Calculated properties

Task: estimate the DFT-r2SCAN result for Sc2TiO5 (space group Cmc21).
Answer: static dielectric constant 18.6